Calculated properties

TASK predicts that BaSb2AlGaO7 (R3, #146) has a conduction-band effective mass of 0.97 m_0.
r2SCAN+D3(BJ) gives a sheet of Hf2SSe3 (P2/m) (2 layers) a conduction-band effective mass of 0.38 m_0.
r2SCAN predicts that Sr6As2PAt3 (C2/m, #12) (remark: doubtful: two programs disagree under PBEsol) has a conduction-band effective mass of 0.44 m_0.
BEEF-vdW predicts that CaLa2HfO6 (P21/c, #14) has a conduction-band effective mass of 2.66 m_0.
r2SCAN+D3(BJ)-ATM gives LuCuO3 (Pnma, #62) a conduction-band effective mass of 1.21 m_0.
HISS predicts that a sheet of boron monoselenide (R3m, #160) (number of layers: 1) (remark: doubtful) has a conduction-band effective mass of 0.42 m_0.
r2SCAN gives ordered In0.8Ga0.2P0.2As0.8 (Cm, #8) a conduction-band effective mass of 0.03 m_0.
HISS gives a sheet of SnGeO3 (R-3, #148) (number of layers: 1) a conduction-band effective mass of 0.85 m_0.